| Compound | System | Functional | Remark | lg θ_eq for molecular adsorption at 250 °C, with no reactions considered |
|---|---|---|---|---|
| amorphous SiO2 with 4.1 OH per nm² | bis(ethylcyclopentadienyl)ruthenium adsorbed on a full inhibitor layer of butanoic acid (bound by nPrCOOH + OH* → C4H7O2* + H2O; 3.4 per nm²), 1.45 nm² cell, gas at 10 Pa | transition-state theory on rev-vdW-DF2//r2SCAN+rVV10 | not checked against measurements; one patch of a glass that a learned potential made; the slab has a lower form; with estimated vibrations | -7.4 |